First-principles data

We ran HSE06 hybrid DFT on MgZrN2 (I41/amd) and found that its complexity factor of the electrons in HSE06 is 1.5, its electron mass in HSE06, in the lightest direction is 0.20 mₑ, its electron mass in HSE06, in the heaviest direction is 1.39 mₑ, its least vertical distance from the electrons' band to the next, near its edge, in HSE06 is 2.11 eV, its assured complexity factor of the electrons in HSE06 is 1.5 and its assured density-of-states mass of the electrons in HSE06 is 0.38 mₑ.
We ran HSE06 hybrid DFT on AgPtO2 (P2/m) and found that its complexity factor of the electrons in HSE06 is 2.8, its electron mass in HSE06, in the lightest direction is 0.39 mₑ, its electron mass in HSE06, in the heaviest direction is 1.76 mₑ, its least vertical distance from the electrons' band to the next, near its edge, in HSE06 is 1.44 eV, its assured complexity factor of the electrons in HSE06 is 1.5 and its assured density-of-states mass of the electrons in HSE06 is 0.92 mₑ.
When Y₃TlO₆ (R3̄, #148) is calculated with HSE06 hybrid DFT, the complexity factor of the electrons in HSE06 is 1, the electron mass in HSE06, in the lightest direction is 0.49 mₑ, the electron mass in HSE06, in the heaviest direction is 0.75 mₑ, the least vertical distance from the electrons' band to the next, near its edge, in HSE06 is 1.38 eV, the assured complexity factor of the electrons in HSE06 is 1 and the assured density-of-states mass of the electrons in HSE06 is 0.55 mₑ.
We ran HSE06 hybrid DFT on cubic AlLaO₃ and found that its complexity factor of the electrons in HSE06 is 2, its electron mass in HSE06, in the lightest direction is 0.47 mₑ, its electron mass in HSE06, in the heaviest direction is 0.47 mₑ, its least vertical distance from the electrons' band to the next, near its edge, in HSE06 is 0.00 eV, its assured complexity factor of the electrons in HSE06 is 2 and its assured density-of-states mass of the electrons in HSE06 is 0.73 mₑ.
When Bi3AlO6 (Cmc21) is calculated with HSE06 hybrid DFT, the complexity factor of the electrons in HSE06 is 1.4, the electron mass in HSE06, in the lightest direction is 0.77 mₑ, the electron mass in HSE06, in the heaviest direction is 4.64 mₑ, the least vertical distance from the electrons' band to the next, near its edge, in HSE06 is 0.30 eV, the assured complexity factor of the electrons in HSE06 is 1.4 and the assured density-of-states mass of the electrons in HSE06 is 1.65 mₑ.
When Zn3ScGaO6 (R3m) is calculated with HSE06 hybrid DFT, the complexity factor of the electrons in HSE06 is 1, the electron mass in HSE06, in the lightest direction is 0.32 mₑ, the electron mass in HSE06, in the heaviest direction is 0.46 mₑ, the least vertical distance from the electrons' band to the next, near its edge, in HSE06 is 1.31 eV, the assured complexity factor of the electrons in HSE06 is 1 and the assured density-of-states mass of the electrons in HSE06 is 0.35 mₑ.
We ran HSE06 hybrid DFT on T2-Al₂MgC₂ (P3̄m1, #164) and found that its complexity factor of the electrons in HSE06 is 6.2, its electron mass in HSE06, in the lightest direction is 0.34 mₑ, its electron mass in HSE06, in the heaviest direction is 0.46 mₑ, its least vertical distance from the electrons' band to the next, near its edge, in HSE06 is 2.05 eV, its assured complexity factor of the electrons in HSE06 is 6.2 and its assured density-of-states mass of the electrons in HSE06 is 1.24 mₑ.
When USrBa₂O₆ (R3̄, #148) is calculated with HSE06 hybrid DFT, the complexity factor of the electrons in HSE06 is 0.1, the least vertical distance from the electrons' band to the next, near its edge, in HSE06 is 0.64 eV, the assured complexity factor of the electrons in HSE06 is 0.1, the assured density-of-states mass of the electrons in HSE06 is 12.16 mₑ and the least vertical distance from the electrons' band to the next, near its edge, in HSE06, up to 5 eV is 0.64 eV.
We ran HSE06 hybrid DFT on Mg2ZnO3 (Cmc21) and found that its complexity factor of the electrons in HSE06 is 1, its electron mass in HSE06, in the lightest direction is 0.35 mₑ, its electron mass in HSE06, in the heaviest direction is 0.35 mₑ, its assured complexity factor of the electrons in HSE06 is 1, its assured density-of-states mass of the electrons in HSE06 is 0.35 mₑ and its least vertical distance from the electrons' band to the next, near its edge, in HSE06, up to 5 eV is 4.57 eV.
When Mg3HgO4 (Pmn21) is calculated with HSE06 hybrid DFT, the complexity factor of the electrons in HSE06 is 1, the electron mass in HSE06, in the lightest direction is 0.33 mₑ, the electron mass in HSE06, in the heaviest direction is 0.37 mₑ, the least vertical distance from the electrons' band to the next, near its edge, in HSE06 is 2.44 eV, the assured complexity factor of the electrons in HSE06 is 1 and the assured density-of-states mass of the electrons in HSE06 is 0.34 mₑ.
We ran HSE06 hybrid DFT on AlInO₃ (P6₃/mmc, #194) and found that its complexity factor of the electrons in HSE06 is 1, its electron mass in HSE06, in the lightest direction is 0.30 mₑ, its electron mass in HSE06, in the heaviest direction is 0.32 mₑ, its least vertical distance from the electrons' band to the next, near its edge, in HSE06 is 1.47 eV, its assured complexity factor of the electrons in HSE06 is 1 and its assured density-of-states mass of the electrons in HSE06 is 0.30 mₑ.
We ran HSE06 hybrid DFT on scheelite-type MoCaO₄ and found that its complexity factor of the electrons in HSE06 is 1, its electron mass in HSE06, in the lightest direction is 2.30 mₑ, its electron mass in HSE06, in the heaviest direction is 4.85 mₑ, its least vertical distance from the electrons' band to the next, near its edge, in HSE06 is 0.27 eV, its assured complexity factor of the electrons in HSE06 is 1 and its assured density-of-states mass of the electrons in HSE06 is 2.81 mₑ.
When Ba3Zr2O7 (I4/mmm) is calculated with HSE06 hybrid DFT, the complexity factor of the electrons in HSE06 is 2.8, the electron mass in HSE06, in the lightest direction is 0.36 mₑ, the least vertical distance from the electrons' band to the next, near its edge, in HSE06 is 0.16 eV, the assured complexity factor of the electrons in HSE06 is 2.8, the assured density-of-states mass of the electrons in HSE06 is 1.06 mₑ and the least vertical distance from the electrons' band to the next, near its edge, in HSE06, up to 5 eV is 0.16 eV.
When ordered Ba₀.₅Sr₀.₅ZrO₃ (P4/mmm, #123) is calculated with HSE06 hybrid DFT, the complexity factor of the electrons in HSE06 is 2.2, the electron mass in HSE06, in the lightest direction is 0.56 mₑ, the electron mass in HSE06, in the heaviest direction is 0.60 mₑ, the least vertical distance from the electrons' band to the next, near its edge, in HSE06 is 0.00 eV, the assured complexity factor of the electrons in HSE06 is 2.2 and the assured density-of-states mass of the electrons in HSE06 is 0.98 mₑ.
When hexagonal perovskite MgBa₃Sb₂O₉ is calculated with HSE06 hybrid DFT, the complexity factor of the electrons in HSE06 is 1, the electron mass in HSE06, in the lightest direction is 0.37 mₑ, the electron mass in HSE06, in the heaviest direction is 0.42 mₑ, the least vertical distance from the electrons' band to the next, near its edge, in HSE06 is 0.75 eV, the assured complexity factor of the electrons in HSE06 is 1 and the assured density-of-states mass of the electrons in HSE06 is 0.39 mₑ.
When InPrO₃ perovskite is calculated with HSE06 hybrid DFT (remark: without spin-orbit coupling), the complexity factor of the electrons in HSE06 is 1, the electron mass in HSE06, in the lightest direction is 0.37 mₑ, the electron mass in HSE06, in the heaviest direction is 0.43 mₑ, the least vertical distance from the electrons' band to the next, near its edge, in HSE06 is 2.22 eV, the assured complexity factor of the electrons in HSE06 is 1 and the assured density-of-states mass of the electrons in HSE06 is 0.39 mₑ.
When wurtzite-derived Mg₂PN₃ is calculated with HSE06 hybrid DFT, the complexity factor of the electrons in HSE06 is 1, the electron mass in HSE06, in the lightest direction is 0.38 mₑ, the electron mass in HSE06, in the heaviest direction is 0.45 mₑ, the least vertical distance from the electrons' band to the next, near its edge, in HSE06 is 0.80 eV, the assured complexity factor of the electrons in HSE06 is 1 and the assured density-of-states mass of the electrons in HSE06 is 0.40 mₑ.
We ran HSE06 hybrid DFT on GaSb₃O₆ (Cmc2₁, #36) and found that its complexity factor of the electrons in HSE06 is 1.3, its electron mass in HSE06, in the lightest direction is 0.67 mₑ, its electron mass in HSE06, in the heaviest direction is 3.54 mₑ, its least vertical distance from the electrons' band to the next, near its edge, in HSE06 is 0.14 eV, its assured complexity factor of the electrons in HSE06 is 1.3 and its assured density-of-states mass of the electrons in HSE06 is 1.42 mₑ.
We ran HSE06 hybrid DFT on Y₂Ba₃O₆ (I4/mmm, #139) and found that its complexity factor of the electrons in HSE06 is 2.3, its electron mass in HSE06, in the lightest direction is 0.85 mₑ, its least vertical distance from the electrons' band to the next, near its edge, in HSE06 is 1.97 eV, its assured complexity factor of the electrons in HSE06 is 2.3, its assured density-of-states mass of the electrons in HSE06 is 2.26 mₑ and its least vertical distance from the electrons' band to the next, near its edge, in HSE06, up to 5 eV is 1.97 eV.
We ran HSE06 hybrid DFT on RhBO₃ (R3̄c, #167) and found that its complexity factor of the electrons in HSE06 is 3.5, its electron mass in HSE06, in the lightest direction is 1.50 mₑ, its electron mass in HSE06, in the heaviest direction is 1.80 mₑ, its least vertical distance from the electrons' band to the next, near its edge, in HSE06 is 0.65 eV, its assured complexity factor of the electrons in HSE06 is 3.5 and its assured density-of-states mass of the electrons in HSE06 is 3.65 mₑ.
When SnPb₆O₈ (F4̄3m, #216) is calculated with HSE06 hybrid DFT, the complexity factor of the electrons in HSE06 is 4, the electron mass in HSE06, in the lightest direction is 0.85 mₑ, the electron mass in HSE06, in the heaviest direction is 0.85 mₑ, the least vertical distance from the electrons' band to the next, near its edge, in HSE06 is 0.81 eV, the assured complexity factor of the electrons in HSE06 is 4 and the assured density-of-states mass of the electrons in HSE06 is 2.13 mₑ.
We ran HSE06 hybrid DFT on Ga₂Si₂O₇ (P2₁/c, #14) and found that its complexity factor of the electrons in HSE06 is 1, its electron mass in HSE06, in the lightest direction is 0.39 mₑ, its electron mass in HSE06, in the heaviest direction is 0.44 mₑ, its least vertical distance from the electrons' band to the next, near its edge, in HSE06 is 1.89 eV, its assured complexity factor of the electrons in HSE06 is 1 and its assured density-of-states mass of the electrons in HSE06 is 0.40 mₑ.
When La3YO6 (Ia-3) is calculated with HSE06 hybrid DFT, the complexity factor of the electrons in HSE06 is 0.9, the electron mass in HSE06, in the lightest direction is 0.63 mₑ, the electron mass in HSE06, in the heaviest direction is 0.63 mₑ, the least vertical distance from the electrons' band to the next, near its edge, in HSE06 is 0.81 eV, the assured complexity factor of the electrons in HSE06 is 0.9 and the assured density-of-states mass of the electrons in HSE06 is 0.61 mₑ.
When ScY₃O₆ (R3̄, #148) is calculated with HSE06 hybrid DFT, the complexity factor of the electrons in HSE06 is 1, the electron mass in HSE06, in the lightest direction is 0.49 mₑ, the electron mass in HSE06, in the heaviest direction is 0.57 mₑ, the least vertical distance from the electrons' band to the next, near its edge, in HSE06 is 0.25 eV, the assured complexity factor of the electrons in HSE06 is 1 and the assured density-of-states mass of the electrons in HSE06 is 0.52 mₑ.